{"formula": "zinc-blende GeSi", "case": "Ta substituting for Si", "xc": "HSE06", "PL FWHM (300 K, electron capture, initial charge +1) [eV]": 0.17}
{"formula": "a-SiO2 slab with 4.1 surface OH per nm²", "case": "reaction [C2H3O2]* + Ru(dmpd)2 → dmpd* + [C2H3O2]Ru(dmpd) (Ru(dmpd)2 = bis(2,4-dimethylpentadienyl)ruthenium) at a full inhibitor layer of acetic acid (bound by AcOH + OH* → C2H3O2* + H2O; 3.4 per nm²), less one molecule per cell,, cell footprint 1.45 nm²", "xc": "ωB97M-V//r2SCAN+rVV10", "remark": "not checked against measurements; a higher saddle may lie on the way; a lower path may exist; from a constrained structure, not a true saddle; one patch of a glass that a learned potential made; the slab has a lower form", "ETS − E(separated reactants) [eV]": 3.23, "surface reaction barrier starting from the adsorbed state [eV]": 4.08}
{"formula": "an isolated pair of neutral Mo and Lu atoms", "case": "lowest electronic state found, head-on collision, by centre-of-mass energy", "xc": "scalar-relativistic LDA", "remark": "not checked against measurements", "minimum internuclear distance at a collision energy of 1000 eV [angstrom]": 0.698, "minimum internuclear distance at a collision energy of 3000 eV [angstrom]": 0.517}
{"formula": "intermediate of the gas-phase silylation Ir(acac)(cod) + SiH4 → Ir(SiH3)(cod) + Hacac", "case": "singlet, whose only reacting bonds are the old Ir-O and the new Ir-Si; Hacac: acetylacetone (enol), acac: acetylacetonate, cod: 1,5-cyclooctadiene", "xc": "ωB97X-D3(BJ)", "S − ΣS(free reactants) at 298 K, 1 bar [J/(mol K)]": -148.5, "iridium–hydrogen interatomic distance for the additional bond joining the reactants [angstrom]": 1.61, "Mayer bond order of the extra iridium–hydrogen bond connecting the two reactant fragments": 0.82, "total Hirshfeld charge of the reactant 1 fragment [e]": 0.17}
{"formula": "gaseous ReH3⁺", "case": "quartet, cation of: rhenium trihydride", "xc": "PBE0-D3(BJ)//ωB97X-D3(BJ)", "spin-state splitting E_sextet − E_quartet (no ZPE) [eV]": 0.18}
{"formula": "unimolecular decomposition of GaH2Br(g) to GaH2(g) and Br(g)", "xc": "CCSD(T)//ωB97X-D3(BJ)", "remark": "not checked against measurements", "bond cleavage energy at 0 K [eV]": 3.96}
{"formula": "Cu_i in a-SiOCN:H (11% H)", "case": "net charge 0, mean of the cells", "xc": "HSE06 on r2SCAN geometries", "remark": "not checked against measurements; the glass is a bond-switching model", "Em (10 Å, from lowest-energy site) [eV]": 1.62}
{"formula": "gas-phase reaction SnMe(NMe2)3 → SnMe(NMe2)2 + NMe2", "xc": "a collision-limit estimate on ωB97M-V//PBE0-D3(BJ)", "remark": "not checked against measurements", "log10 of the upper limit to the high-pressure-limit rate constant (s⁻¹) at 200 °C": -7.2, "log10 of the upper limit to the high-pressure-limit rate constant (s⁻¹) at 300 °C": -2.4, "log10 of the upper limit to the high-pressure-limit rate constant (s⁻¹) at 400 °C": 1.0}